{"compound": "Bi2AcO4I", "space_group": "P4/mmm", "method": "r2SCAN+D4", "magnetic moment per atom [Bohr magnetons per atom]": 0.00}
{"compound": "LaSnSb2", "space_group": "P4/nmm", "method": "DFT (r2SCAN)", "magnetic moment per atom [Bohr magnetons per atom]": 0.00}
{"compound": "K7GdO5", "space_group": "#1", "method": "DFT (r2SCAN)", "remark": "the magnetic order is undecided", "magnetic moment per atom [Bohr magnetons per atom]": 0.54}
{"compound": "ReAl6", "space_group": "#63", "method": "DFT (r2SCAN)", "magnetic moment per atom [Bohr magnetons per atom]": 0.00}
{"compound": "CsPt2Ag3", "space_group": "#191", "method": "DFT-PBE", "magnetic moment per atom [Bohr magnetons per atom]": 0.00}
{"compound": "BaSc3Sb", "space_group": "#139", "method": "r2SCAN+rVV10", "remark": "the magnetic order is undecided", "magnetic moment per atom [Bohr magnetons per atom]": 0.00}
{"compound": "Pb2Ti7SnO20", "space_group": "#35", "method": "r2SCAN+rVV10", "magnetic moment per atom [Bohr magnetons per atom]": 0.00}
{"compound": "BaAg2Si2", "space_group": "#139", "method": "DFT-PBE", "magnetic moment per atom [Bohr magnetons per atom]": 0.00}